DFT results

CaMnFeSi2 [I-4m2], Pt substituting for Fe, 1 in 5; DFT (PBEsol); substitution energy E$_{sub}$: -1.46 eV